Calculations on CoCp(CO)2 adsorbed on amorphous Al2O3 with 7.2 F per nm² (coverage 0.90 × 10¹⁴ cm⁻², molecular state) with r2SCAN+rVV10 (remark: one small patch, and a learned potential made the glass; the surface is metastable, as it has a lower form; a bond of the surface opens) yield a deformation energy of the surface of 0.45 eV, a deformation energy of the adsorbate of 0.09 eV, an interaction energy of the deformed adsorbate and surface of -1.83 eV and a nonlocal dispersion term of the adsorption energy of -0.42 eV.

With r2SCAN+rVV10, we obtain for Pt(MeCp)Me3 adsorbed on bare NiSi(010), in the setting Pnma, whose b is the shortest axis (coverage 0.89 × 10¹⁴ cm⁻², molecular state) (remark: partly dissociated, with a bond stretched by over 18%; the thin slab distorts; the surface is metastable, as it has a lower form; at best metastable, as a reacted form is lower in r2SCAN+rVV10) a deformation energy of the surface of 0.15 eV, a deformation energy of the adsorbate of 2.78 eV, an interaction energy of the deformed adsorbate and surface of -4.63 eV and a nonlocal dispersion term of the adsorption energy of -0.77 eV.

With r2SCAN+rVV10, we obtain for NF3 adsorbed on hydroxylated monoclinic ZrO2(-111), with 4.5 bridging OH per nm² (coverage 0.75 per nm², intact) (remark: at best metastable, as a reacted form is lower in r2SCAN+rVV10) a deformation energy of the surface of 0.01 eV, a deformation energy of the adsorbate of 0.01 eV, an interaction energy of the deformed adsorbate and surface of -0.48 eV, a nonlocal dispersion term of the adsorption energy of -0.22 eV, a zero-point energy change on adsorption of 0.03 eV and a highest harmonic wavenumber of the adsorbate of 1062 cm-1.

With r2SCAN+rVV10, we obtain for SiMe3(OMe) adsorbed on W(110), with half a layer of O in threefold hollows (2×1) (coverage 0.88 × 10¹⁴ cm⁻², molecular state) (remark: at best metastable, as a reacted form is lower in r2SCAN+rVV10) a deformation energy of the surface of 0.13 eV, a deformation energy of the adsorbate of 0.25 eV, an interaction energy of the deformed adsorbate and surface of -1.23 eV and a nonlocal dispersion term of the adsorption energy of -0.60 eV.